Formula & Space group & System & Method & Surface formation energy [J m⁻²] \\
\hline
Li2Pb2S3 & R-3m & (01-18) surface & r2SCAN+rVV10 & 0.42 \\